According to GLLB-SC, rutile SnO₂ in P4₂/mnm, no. 136 ((110) biaxial strain, ε = +1.5%) has a harmonic mean of the directional hole effective masses of 1.764 mₑ.

According to DFT-PBE, Sn₂Rb₂O₃ in R3̄m, no. 166 has a harmonic mean of the directional hole effective masses of 0.251 mₑ.

According to DFT (LDA), Ga2Al3Sb5 in R3m has a harmonic mean of the directional hole effective masses of 0.109 mₑ.

According to DFT-PBEsol, Al₃GaO₆ in Cm, no. 8 has a harmonic mean of the directional hole effective masses of 0.756 mₑ.